Computed values

r2SCAN on r2SCAN+rVV10 geometries gives the reaction Nb-O + NH3 → Nb-NH2 + H-O of one molecule with one Nb-O bond in Nb<sub>2</sub>O<sub>5</sub> (amorphous) (at one 2.01 Å bond picked as typical, with the attacked Nb bonded to 5 O, and the leaving O to 3 Nb at angles of 105° and 124° to the bond) (remark: not checked against measurements; a learned potential made the glass; other bonds change too; the search is unsure in glasses with a metal) an energy of the unreacted molecule adjacent to the bond vs. the isolated molecule and guest-free glass of 0.24 eV. rev-vdW-DF2 on r2SCAN+rVV10 geometries predicts that the reaction Al-O + H2 → Al-H + H-O of one molecule with one Al-O bond in Al<sub>3</sub>O<sub>3</sub>N (amorphous) (at one 1.79 Å bond picked as typical, with the attacked Al bonded to 2 O and 2 N, and the leaving O to 3 Al at angles of 119° and 139° to the bond) (remark: not checked against measurements; a learned potential made the glass; the search is unsure in glasses with a metal) has an energy of the unreacted molecule adjacent to the bond vs. the isolated molecule and guest-free glass of 1.18 eV. rev-vdW-DF2 on r2SCAN+rVV10 geometries predicts that the reaction Si-N + HBr → Si-Br + H-N of one molecule with one Si-N bond in Si<sub>4</sub>O<sub>5</sub>N<sub>2</sub> (amorphous) (at one 1.62 Å bond picked for a low transition state, with the attacked Si bonded to 4 N, and the leaving N to 2 Si at an angle of 142° to the bond) (remark: not checked against measurements; a learned potential made the glass) has an energy of the unreacted molecule adjacent to the bond vs. the isolated molecule and guest-free glass of -0.39 eV. PBE0-D3(BJ) on r2SCAN+rVV10 geometries gives the reaction Ti-O + HCl → Ti-Cl + H-O of one molecule with one Ti-O bond in TiO<sub>2</sub> (amorphous) (at one 1.92 Å bond picked for a low transition state, with the attacked Ti bonded to 5 O, and the leaving O to 3 Ti at angles of 101° and 131° to the bond) (remark: not checked against measurements; a learned potential made the glass; the search is unsure in glasses with a metal) an energy of the unreacted molecule adjacent to the bond vs. the isolated molecule and guest-free glass of 0.25 eV. rev-vdW-DF2 on r2SCAN+rVV10 geometries predicts that the reaction Y-O + NH3 → Y-NH2 + H-O of one molecule with one Y-O bond in Y<sub>2</sub>Si<sub>2</sub>O<sub>7</sub> (amorphous) (at one 2.3 Å bond picked as typical, with the attacked Y bonded to 7 O, and the leaving O to 1 Si and 3 Y at angles of 98°, 105° and 129° to the bond) (remark: not checked against measurements; a learned potential made the glass; the search is unsure in glasses with a metal) has an energy of the unreacted molecule adjacent to the bond vs. the isolated molecule and guest-free glass of 0.03 eV. rev-vdW-DF2 on r2SCAN+rVV10 geometries gives the reaction Si-N + CH3OH → Si-OCH3 + H-N of one molecule with one Si-N bond in Si<sub>28</sub>B<sub>24</sub>N<sub>54</sub>C<sub>8</sub>H<sub>10</sub> model of amorphous SiBCN with 8 at.% hydrogen (at one 1.77 Å bond picked for a low transition state, with the attacked Si bonded to 3 N and 1 C, and the leaving N to 1 H, 1 B and 1 Si at angles of 108° and 146° to the bond) (remark: not checked against measurements; the glass is a bond-switching model; other bonds change too; this glass's gap and easiest reactions may be those of defects) an energy of the unreacted molecule adjacent to the bond vs. the isolated molecule and guest-free glass of -0.36 eV. r2SCAN+rVV10 gives the reaction C=C + HBr → C(Br)-CH of one molecule with one C=C bond in hydrogen-containing amorphous carbon (36 at.% H, cell formula C<sub>96</sub>H<sub>54</sub>) (at one 1.34 Å bond picked for a low transition state, with the attacked C bonded to 3 C, and the double bond's other C to 1 H and 2 C at angles of 119° and 126° to the bond) (remark: not checked against measurements; the glass is a bond-switching model) an energy of the unreacted molecule adjacent to the bond vs. the isolated molecule and guest-free glass of -0.11 eV. PBE0-D3(BJ) on r2SCAN+rVV10 geometries gives the reaction Ti-O + H2 → Ti-H + H-O of one molecule with one Ti-O bond in SrTiO<sub>3</sub> (amorphous) (at one 1.79 Å bond picked for a low transition state, with the attacked Ti bonded to 5 O, and the leaving O to 1 Ti and 3 Sr at angles of 108°, 119° and 131° to the bond) (remark: not checked against measurements; a learned potential made the glass; other bonds change too; the search is unsure in glasses with a metal) an energy of the unreacted molecule adjacent to the bond vs. the isolated molecule and guest-free glass of 0.33 eV. r2SCAN+rVV10 gives the reaction La-O + H2 → La-H + H-O of one molecule with one La-O bond in La<sub>2</sub>Si<sub>2</sub>O<sub>7</sub> (amorphous) (at one 2.43 Å bond picked as typical, with the attacked La bonded to 8 O, and the leaving O to 1 Si and 2 La at angles of 108° and 157° to the bond) (remark: not checked against measurements; a learned potential made the glass; the search is unsure in glasses with a metal) an energy of the unreacted molecule adjacent to the bond vs. the isolated molecule and guest-free glass of 0.23 eV. r2SCAN on r2SCAN+rVV10 geometries gives the reaction Al-O + H2O → Al-OH + H-O of one molecule with one Al-O bond in amorphous LaAlO3 (at one 1.71 Å bond picked for a low transition state, with the attacked Al bonded to 4 O, and the leaving O to 1 Al and 2 La at angles of 128° and 130° to the bond) (remark: not checked against measurements; a learned potential made the glass; other bonds change too; the search is unsure in glasses with a metal; includes a lasting rearrangement of the glass) an energy of the unreacted molecule adjacent to the bond vs. the isolated molecule and guest-free glass of -0.05 eV. PBE0-D3(BJ) on r2SCAN+rVV10 geometries predicts that the reaction As-Se + NH3 → As-NH2 + H-Se of one molecule with one As-Se bond in As<sub>2</sub>Se<sub>3</sub> (amorphous) (at one 2.5 Å bond picked as typical, with the attacked As bonded to 3 Se, and the leaving Se to 2 As at an angle of 88° to the bond) (remark: not checked against measurements; a learned potential made the glass) has an energy of the unreacted molecule adjacent to the bond vs. the isolated molecule and guest-free glass of -0.08 eV. r2SCAN on r2SCAN+rVV10 geometries gives the reaction W-O + H2O → W-OH + H-O of one molecule with one W-O bond in WO<sub>3</sub> (amorphous) (at one 1.94 Å bond picked as typical, with the attacked W bonded to 6 O, and the leaving O to 2 W at an angle of 121° to the bond) (remark: not checked against measurements; a learned potential made the glass; other bonds change too; its cells are open ones, with large voids; the search is unsure in glasses with a metal) an energy of the unreacted molecule adjacent to the bond vs. the isolated molecule and guest-free glass of -0.80 eV. rev-vdW-DF2 on r2SCAN+rVV10 geometries gives the reaction Sn-O + NH3 → Sn-NH2 + H-O of one molecule with one Sn-O bond in amorphous ZnSnO3 (at one 1.96 Å bond picked for a low transition state, with the attacked Sn bonded to 5 O, and the leaving O to 1 Sn and 2 Zn at angles of 110° and 112° to the bond) (remark: not checked against measurements; a learned potential made the glass; other bonds change too; the search is unsure in glasses with a metal; includes a lasting rearrangement of the glass) an energy of the unreacted molecule adjacent to the bond vs. the isolated molecule and guest-free glass of 0.69 eV. rev-vdW-DF2 on r2SCAN+rVV10 geometries predicts that the reaction Si-C + HBr → Si-Br + H-C of one molecule with one Si-C bond in H-free amorphous silicon oxycarbide with 9 at.% C (Si<sub>42</sub>C<sub>10</sub>O<sub>64</sub> model) (at one 1.97 Å bond picked for a low product, with the attacked Si bonded to 3 O and 1 C, and the leaving C to 4 Si at angles of 100°, 110° and 111° to the bond) (remark: not checked against measurements; the glass is a bond-switching model) has an energy of the unreacted molecule adjacent to the bond vs. the isolated molecule and guest-free glass of -0.44 eV. PBE0-D3(BJ) on r2SCAN+rVV10 geometries predicts that the reaction Si-N + CH3OH → Si-OCH3 + H-N of one molecule with one Si-N bond in Si<sub>2</sub>N<sub>2</sub>O (amorphous) (at one 1.72 Å bond picked for a low transition state, with the attacked Si bonded to 1 O and 3 N, and the leaving N to 3 Si at angles of 87° and 122° to the bond) (remark: not checked against measurements; a learned potential made the glass) has an energy of the unreacted molecule adjacent to the bond vs. the isolated molecule and guest-free glass of -0.18 eV. r2SCAN on r2SCAN+rVV10 geometries predicts that the reaction Si-CH3 + HBr → Si-Br + CH4 of one molecule with one Si-CH3 bond in methylated silica glass (SiCOH) with equal numbers of methyl groups and Si atoms (simulation cell Si<sub>22</sub>C<sub>22</sub>O<sub>33</sub>H<sub>66</sub>) (at one 1.85 Å bond picked for a low transition state, with the attacked Si bonded to 2 O and 2 C, and the leaving C to 3 H and 1 Si at angles of 111°, 111° and 113° to the bond) (remark: not checked against measurements; the glass is a bond-switching model) has an energy of the unreacted molecule adjacent to the bond vs. the isolated molecule and guest-free glass of -0.04 eV. r2SCAN on r2SCAN+rVV10 geometries gives the reaction Si-H + CH3OH → Si-OCH3 + H2 of one molecule with one Si-H bond in hydrogenated amorphous silicon carbide (a-SiC:H, 42 at.% H, Si<sub>40</sub>C<sub>44</sub>H<sub>60</sub> cell) (at one 1.49 Å bond picked as typical, with the attacked Si bonded to 1 H and 3 C, and the leaving H to 1 Si) (remark: not checked against measurements; the glass is a bond-switching model) an energy of the unreacted molecule adjacent to the bond vs. the isolated molecule and guest-free glass of 0.98 eV. r2SCAN on r2SCAN+rVV10 geometries gives the reaction Si-O + H2S → Si-SH + H-O of one molecule with one Si-O bond in Si<sub>27</sub>C<sub>18</sub>O<sub>45</sub>H<sub>54</sub> model of porous organosilicate glass (SiCOH) with two methyls for every three silicon atoms (at one 1.63 Å bond picked for a low product, with the attacked Si bonded to 3 O and 1 C, and the leaving O to 2 Si at an angle of 151° to the bond) (remark: not checked against measurements; the glass is a bond-switching model) an energy of the unreacted molecule adjacent to the bond vs. the isolated molecule and guest-free glass of -0.19 eV. r2SCAN+rVV10 predicts that the reaction Si-O + HCl → Si-Cl + H-O of one molecule with one Si-O bond in amorphous Si<sub>30</sub>B<sub>8</sub>O<sub>72</sub> (borosilicate glass, 4 B : 15 Si) (at one 1.62 Å bond picked as typical, with the attacked Si bonded to 4 O, and the leaving O to 2 Si at an angle of 151° to the bond) (remark: not checked against measurements; the glass is a bond-switching model) has an energy of the unreacted molecule adjacent to the bond vs. the isolated molecule and guest-free glass of -0.45 eV. PBE0-D3(BJ) on r2SCAN+rVV10 geometries gives the reaction Si-Si + HCl → Si-Cl + H-Si of one molecule with one Si-Si bond in silicon-rich amorphous SiN:H containing 13 at.% hydrogen (modeled as Si<sub>52</sub>N<sub>56</sub>H<sub>16</sub>) (at one 2.44 Å bond picked as typical, with the attacked Si bonded to 3 N and 1 Si, and the leaving Si to 3 N and 1 Si at angles of 90°, 114° and 119° to the bond) (remark: not checked against measurements; the glass is a bond-switching model) an energy of the unreacted molecule adjacent to the bond vs. the isolated molecule and guest-free glass of 3.49 eV. PBE0-D3(BJ) on r2SCAN+rVV10 geometries predicts that the reaction In-O + H2 → In-H + H-O of one molecule with one In-O bond in InGaZnO<sub>4</sub> (amorphous) (at one 2.19 Å bond picked as typical, with the attacked In bonded to 6 O, and the leaving O to 4 In at angles of 108°, 112° and 139° to the bond) (remark: not checked against measurements; a learned potential made the glass; the search is unsure in glasses with a metal) has an energy of the unreacted molecule adjacent to the bond vs. the isolated molecule and guest-free glass of 0.66 eV. rev-vdW-DF2 on r2SCAN+rVV10 geometries gives the reaction P=O + HCl → P(Cl)-OH of one molecule with one P=O bond in borophosphosilicate glass with a 3:2:14 molar ratio of boron to phosphorus to silicon (model composition Si<sub>28</sub>B<sub>6</sub>P<sub>4</sub>O<sub>75</sub>) (at one 1.45 Å bond picked for a low transition state, with the attacked P bonded to 4 O, and the double bond's O to 1 P) (remark: not checked against measurements; the glass is a bond-switching model) an energy of the unreacted molecule adjacent to the bond vs. the isolated molecule and guest-free glass of -0.43 eV. PBE0-D3(BJ) on r2SCAN+rVV10 geometries gives the reaction Si-O + HCl → Si-Cl + H-O of one molecule with one Si-O bond in amorphous Hf2Si2O5N2 (at one 1.6 Å bond picked for a low transition state and for a low product, with the attacked Si bonded to 3 O and 1 N, and the leaving O to 1 Si and 1 Hf at an angle of 137° to the bond) (remark: not checked against measurements; a learned potential made the glass; the search is unsure in glasses with a metal) an energy of the unreacted molecule adjacent to the bond vs. the isolated molecule and guest-free glass of 0.14 eV. rev-vdW-DF2 on r2SCAN+rVV10 geometries predicts that the reaction Si-O + CH3OH → Si-OCH3 + H-O of one molecule with one Si-O bond in CH<sub>2</sub>-bridged OSG (SiCOH) with CH<sub>2</sub> at 25% of the bridging sites (modeled as Si<sub>32</sub>C<sub>16</sub>O<sub>48</sub>H<sub>32</sub>) (at one 1.62 Å bond picked as typical, with the attacked Si bonded to 3 O and 1 C, and the leaving O to 2 Si at an angle of 133° to the bond) (remark: not checked against measurements; the glass is a bond-switching model) has an energy of the unreacted molecule adjacent to the bond vs. the isolated molecule and guest-free glass of -0.66 eV.